Simulation summary

When B2 CaCd is calculated with r²SCAN, from the optical spectrum, the intraband plasma energy ħω_p is 6.48 eV.
When monoclinic La2YC6 (C2/m, No. 12) is calculated with r²SCAN, from the optical spectrum, the intraband plasma energy ħω_p is 5.75 eV.
When monoclinic CoTa6C3S6 (C2/m, No. 12) is calculated with r²SCAN, from the optical spectrum, the intraband plasma energy ħω_p is 3.29 eV.
We ran r²SCAN, from the optical spectrum on tetragonal CoNiSi4 (P4/mmm, No. 123) and found that its intraband plasma energy ħω_p is 5.80 eV.
When cubic Ru3Ge7 (Im-3m, No. 229) (wavelength: 555, thickness: 200) is calculated with PBEsol, from the optical spectrum, the intraband plasma energy ħω_p is 3.00 eV.
When hexagonal ordered Hf0.5Ti0.5Pd3 (P63/mmc, No. 194) is calculated with r²SCAN, from the optical spectrum, the intraband plasma energy ħω_p is 2.64 eV.
We ran r²SCAN, from the optical spectrum on Sc4Rh7As6 (Im-3m) and found that its intraband plasma energy ħω_p is 2.88 eV.
We ran r²SCAN, from the optical spectrum on orthorhombic MgTi3N4 (Cmmm, No. 65) and found that its intraband plasma energy ħω_p is 5.10 eV.
When tetragonal Sr2CoOsO6 (I4/m, No. 87) is calculated with r²SCAN, from the optical spectrum, the intraband plasma energy ħω_p is 1.60 eV.
When tetragonal MoGeSi (I4mm, No. 107) is calculated with r²SCAN, from the optical spectrum, the intraband plasma energy ħω_p is 2.17 eV.
When orthorhombic ScCoGe (Pnma, No. 62) is calculated with r²SCAN, from the optical spectrum, the intraband plasma energy ħω_p is 1.51 eV.
We ran r²SCAN, from the optical spectrum on Sc2Cu2In (P4/mbm) and found that its intraband plasma energy ħω_p is 4.10 eV.
When In2Ta3S6 (P-62m) is calculated with r²SCAN, from the optical spectrum, the intraband plasma energy ħω_p is 2.32 eV.
We ran r²SCAN, from the optical spectrum on L12 scandium trialuminide (Pm-3m, No. 221) and found that its intraband plasma energy ħω_p is 5.91 eV.
When SrNi2Al5 (Immm) is calculated with r²SCAN, from the optical spectrum, the intraband plasma energy ħω_p is 4.67 eV.
We ran r²SCAN, from the optical spectrum on Fe2TiGa (Fm-3m) and found that its intraband plasma energy ħω_p is 4.17 eV.
When monoclinic InTi3Se6 (Cm, No. 8) is calculated with r²SCAN+rVV10, from the optical spectrum, the intraband plasma energy ħω_p is 2.18 eV.
When monoclinic Ca2ZnGa3 (Cm, No. 8) is calculated with r²SCAN, from the optical spectrum, the intraband plasma energy ħω_p is 3.81 eV.
When rhombohedral Ti5Tl (R32, No. 155) is calculated with r²SCAN, from the optical spectrum, the intraband plasma energy ħω_p is 2.05 eV.
We ran r²SCAN, from the optical spectrum on tetragonal Sc4TiN5 (I4/m, No. 87) and found that its intraband plasma energy ħω_p is 4.03 eV.
When tetragonal PdZn3 (I4/mmm, No. 139) is calculated with r²SCAN, from the optical spectrum, the intraband plasma energy ħω_p is 7.18 eV.
We ran r²SCAN+rVV10, from the optical spectrum on cubic Pr3InO (Pm-3m, No. 221) and found that its intraband plasma energy ħω_p is 4.03 eV.
We ran r²SCAN, from the optical spectrum on hexagonal Sc2CBi (P63/mmc, No. 194) and found that its intraband plasma energy ħω_p is 4.34 eV.
We ran r²SCAN, from the optical spectrum on hP12-WB2 (P63/mmc) and found that its intraband plasma energy ħω_p is 5.73 eV.